Simulation summary

[r2SCAN] Cu3TaS3Se (R3m): calculated energy gap = 1.99 eV